Calculations on gaseous SO2(OH) (name: hydroxodioxosulfur) with ωB97X-D3(BJ) yield a maximum Hirshfeld spin population (α − β) of one monoatomic oxygen ligand on the central sulfur of 0.22 and a Hirshfeld ρs(OH ligand) of 0.13.